optB88-vdW//r²SCAN+rVV10 gives the reaction [C4H7O2]* + Ru(EtCp)2 → EtCp* + [C4H7O2]Ru(EtCp) (Ru(EtCp)2 = bis(ethylcyclopentadienyl)ruthenium) at a full inhibitor layer of butanoic acid (bound by nPrCOOH + OH* → C4H7O2* + H2O; 0.7 per nm²) on SiOCH model surface of methylated a-SiO2 (2.8 Si-CH3/nm², 1.4 OH/nm²) (surface cell area 1.45 nm²) (remark: not checked against measurements; one patch of a glass that a learned potential made; the slab may have a lower form) an overall energy change of reaction from isolated reactants to isolated products of 2.71 eV.

rev-vdW-DF2 gives the surface step CH3CH2C(O)CHCCHCH* + O* → CH3CH2C(O)CHCCHC* + OH* on the (211) face of iridium (remark: not checked against measurements) a reaction energy E_rxn, non-interacting separate adsorbates of 0.01 eV.

r²SCAN+rVV10//rev-vdW-DF2 predicts that the reaction Ru(C6H6)(chd)* + O* → Ru(cyclo[CH2CHCHCHCHCH])(C6H6)* + OH* on Ru(10-15) (chd: 1,3-cyclohexadiene) (remark: this method puts whole depositions too far uphill) has a reaction energy E_rxn, non-interacting separate adsorbates of -1.71 eV.

rev-vdW-DF2//r²SCAN+rVV10 predicts that the reaction FC6H4NH2 → C6H5FN* + H* (by N-H scission) on clean copper (111) surface (surface cell area 0.88 nm²) (remark: not checked against measurements) has an E(adsorbed products) − E(separated reactants), with the surface annealed of -0.28 eV.

RPBE//rev-vdW-DF2 gives the decomposition of adsorbed SiI2N(C(CH3)(NCH3))(CH3) to adsorbed N,N'-dimethylacetamidinate and adsorbed SiI2 over the Ni/Si-terminated (111) surface of NiSi (Me-amd: N,N'-dimethylacetamidinate) (remark: not checked against measurements; the surface itself rearranges; a bond is so stretched that an adsorbate may be little more than its pieces) a reaction energy E_rxn, non-interacting separate adsorbates of -0.79 eV.

r²SCAN+rVV10//rev-vdW-DF2 gives the reaction CH3* → CH2* + H* on Al-terminated θ-CuAl2(001) precovered with 4.1 CH3 per nm² (supercell area of 1.46 nm²) (remark: not checked against measurements; the surface itself rearranges) a reaction energy E_rxn, non-interacting separate adsorbates of -0.25 eV.

r²SCAN+rVV10//rev-vdW-DF2 predicts that the reaction Ni(Me-amd)* → Ni* + Me-amd* on Al/Ni-terminated NiAl(110) precovered with 5.3 Al(CH3) per nm² (0.94 nm² cell, Me-amd: N,N'-dimethylacetamidinate) (remark: this method puts whole depositions too far uphill; an adsorbed state may be short-lived) has a reaction energy E_rxn, non-interacting separate adsorbates of -0.57 eV.

rev-vdW-DF2//r²SCAN+rVV10 gives the reaction O-H* + TiCl4 → O-TiCl3* + HCl (first ligand exchange) on hydroxylated anatase TiO2(001), OH_t density = 4.7 nm⁻² (t = terminal) (1.28 nm² supercell) (remark: not checked against measurements) an energy of reaction from isolated reactants to isolated products, at the best site identified of -0.22 eV.

r²SCAN+rVV10 gives the reaction PCl3 → PCl2* + Cl* on a-Al2O3 with a surface OH coverage of 7.2 per nm² (surface cell area 1.11 nm²) (remark: not checked against measurements; one patch of a glass that a learned potential made; other bonds change too; the slab has a lower form) an E(adsorbed products) − E(separated reactants), with the surface annealed of -1.02 eV.

r²SCAN+rVV10//rev-vdW-DF2 predicts that the splitting of adsorbed MoOCl3 into adsorbed MoCl3 and one oxygen adatom on the silicon-terminated (10-11) plane of hexagonal MoSi2 (remark: this method puts whole depositions too far uphill; the surface itself rearranges) has a reaction energy E_rxn, non-interacting separate adsorbates of -0.25 eV.

rev-vdW-DF2 gives the reaction CF3CO* → CF2CO* + F* on Rh(211) (remark: not checked against measurements) a reaction energy E_rxn, non-interacting separate adsorbates of -0.71 eV.

RPBE//r²SCAN+rVV10 gives the reaction SiH2I2 → SiHI* + H* + I* (in which further bonds part too) on clean tungsten (110) surface (surface cell area 1.13 nm²) (remark: not checked against measurements; other bonds change too) an E(adsorbed products) − E(separated reactants) of -3.66 eV.

r²SCAN+rVV10 predicts that the reaction SiCl2(g) → SiCl2* (addition to dangling bonds; one Si atom bonds to the bare site) at a bare C atom on otherwise hydrogen-covered 4H-SiC(000-1) (next to an H-covered C atom, in-plane cell area 0.98 nm²) (remark: not checked against measurements) has an E_rxn (product vs. separated reactants) of -2.59 eV.

RPBE//rev-vdW-DF2 predicts that the reaction Mo(CO)6* + O* → Mo(CO)5* + CO2* on Mo(321) (remark: this method puts whole depositions too far uphill) has a reaction energy E_rxn, non-interacting separate adsorbates of 0.33 eV.

r²SCAN on r²SCAN+rVV10 geometries predicts that the reaction Si-H + NH3 → Si-NH2 + H2 of one molecule with one Si-H bond in a-SiN:H with 20 at.% H (Si44N62H26 model) (one typical 1.46 Å Si–H bond, bonded neighbours: 1 H and 3 N for the target Si, 1 Si for the outgoing H) (remark: the same calculation in r2SCAN+rVV10 missed its lab check on reaction energies; the glass is a bond-switching model) has a reaction energy (relative to the gas-phase molecule and pristine glass, by-product in the gas phase, negative if exothermic) of -0.29 eV.

rev-vdW-DF2 predicts that the reaction Mo((CH3)3CNH)((CH3)3CN)(NH2)* → Mo((CH3)3CN)(NH2)* + (CH3)3CNH* on Mo/N-terminated β-Mo2N(001) (remark: this method puts whole depositions too far uphill; the program warned about an electronic state) has a reaction energy E_rxn, non-interacting separate adsorbates of -0.09 eV.

ωB97M-V//r²SCAN+rVV10 predicts that the ligand transfer F* + Si(CH3)4 → CH3* + SiF(CH3)3, which hands CH3 to a top Mg atom (originally bonded to 5 F) on MgF2 (110) (1.58 nm² supercell) (remark: not checked against measurements; the ligand ends on another atom) has a ΔE_r from isolated reactants to desorbed products of 1.34 eV and a desorption energy of the volatile product of 0.45 eV.

optB88-vdW//rev-vdW-DF2 predicts that IrCl* dissociation into Ir* + Cl* over Si-terminated IrSi(011) (axis order b < a < c) (remark: this method puts whole depositions too far uphill) has a reaction energy E_rxn, non-interacting separate adsorbates of 0.03 eV.

r²SCAN+rVV10 predicts that the reaction 2 N (adatoms) → N2(g) (desorption of a group V dimer) at two adatoms in neighbouring hollows (bare N and bare N) on clean AlN(0001) with N adatoms (not counting the cost of moving one adatom there from the 2×2 pattern, 1.00 nm² cell) (remark: not checked against measurements) has a reaction energy ΔE_r to the isolated products of 3.43 eV.

r²SCAN+rVV10//rev-vdW-DF2 predicts that the reaction of TiBr2* with H* to form TiBr* and HBr* on Si-terminated C49-TiSi2(021) (cell with a < c < b) (remark: this method puts whole depositions too far uphill) has a reaction energy E_rxn, non-interacting separate adsorbates of 1.60 eV.

r²SCAN+rVV10 gives the reaction Hf(NMe2)4 → HfC8H24N4(H)* (in which the surface's O-H bond parts, with what it took from the surface in brackets; Hf(NMe2)4 = tetrakis(dimethylamido)hafnium) at a full inhibitor layer of butylamine (bound by BuNH2 + OH* → C4H10N* + H2O; 4.2 per nm²) on amorphous HfO2 with 6.7 OH per nm² (1.19 nm² cell) (remark: not checked against measurements; a product has no bond to the surface, and might desorb; one patch of a glass that a learned potential made) an E(adsorbed products) − E(separated reactants) of 0.15 eV.

rev-vdW-DF2 gives the reaction CH3N* → CH2N* + H* on Hf/N-terminated HfN(100) (remark: not checked against measurements; the program warned about an electronic state) a reaction energy E_rxn, non-interacting separate adsorbates of 0.10 eV.

r²SCAN+rVV10 gives the etch step *InCl2 + Cl2(g) → *InCl2-Cl + Cl (on 1 As and 1 In) (Cl2 splitting its Cl-Cl bond; once the site has reacted with 2 Cl2) on bare (110) facet of In0.5Ga0.5As (1.46 nm² supercell) (remark: not checked against measurements; a surface atom is also pulled from its site; the alloy is an ordered stand-in; the reacting atom has left the lattice) a product energy with respect to the separated reactants of -1.98 eV.

rev-vdW-DF2 predicts that the reaction Ti(N(CH3)2)Cl* → TiCl* + N(CH3)2* on Al-terminated γ-TiAl(110) (remark: this method puts whole depositions too far uphill) has a reaction energy E_rxn, non-interacting separate adsorbates of 0.67 eV.